Task: estimate the SevenNet-0 (machine-learned potential) result for the (100) face of Ga$_5$PAs$_4$ [Imm2] (film 6.0 angstroms in thickness).
Answer: surface energy 0.58 J m-2

Q: What does r²SCAN give for the (101) face of Ruddlesden-Popper Sr$_3$Fe$_2$O$_6$ (film 7.5 angstroms in thickness) (remark: not the ground state)?
A: The surface energy is 0.86 J m-2.

Q: What does GGA-PBEsol give for the (010) face of Pt$_2$AuZn$_6$ intermetallic [C2/m] (film 5.7 angstroms in thickness)?
A: The surface energy is 1.44 J m-2.

Q: What does r2SCAN+D3(BJ)-ATM give for the (001) surface of RbSbO2 [C2/c] (7.0 Å film)?
A: The surface energy is 0.39 J m-2.

Q: What does HISS give for the (10-10) face of Co$_5$Pd intermetallic [P-3m1] (film 6.6 angstroms in thickness) (remark: doubtful: it includes the strain energy of another functional's geometry)?
A: The surface energy is 1.61 J m-2.

Q: What does r²SCAN give for the (110) face of La$_2$AsSb [P4/mmm] (film 9.4 angstroms in thickness)?
A: The surface energy is 0.55 J m-2.

Task: estimate the MACE-MPA-0 (machine-learned potential) result for the (101) face of Sc$_3$GeN [P4/mbm] (film 3.5 angstroms in thickness).
Answer: surface energy 1.39 J m-2

Task: estimate the HSE result for the (110) surface of LiPdH [P4/mmm] (15.6 Å film) (remark: doubtful: it includes the strain energy of another functional's geometry).
Answer: surface energy 0.89 J m-2